Calculations on gaseous SeMe(OtBu) (name: (tert-butoxo)(methyl)selenium) with ωB97M-V//ωB97X-D3(BJ) yield an energy of the optimised cation relative to the vertically ionised molecule of -0.50 eV.

With ωB97M-V//ωB97X-D3(BJ), we obtain for gaseous Cu(acac)(thf) (name: (acetylacetonato)(tetrahydrofuran)copper) an energy of the optimised cation relative to the vertically ionised molecule of -0.53 eV.